Within PBEsol ΔSCF on r²SCAN+rVV10 geometries, a surface Ti atom (bonded to 5 N, and to Cl of the adsorbate; 0.1 Å below the adsorbate-free surface's top heavy atom; one of 3 alike) beside reacted SiHCl3 (split into Cl2HSi (on Ti) and Cl (on Ti)) on bare TiN(100) (coverage 0.86 per nm²) (remark: its lab check passed, but had no case like this; its calibration, in a metal, may not carry over; other products may be lower) is found to have a core-level Ti 2p3/2 binding energy (from the Fermi level, calibrated to one measured line) of 454.95 eV.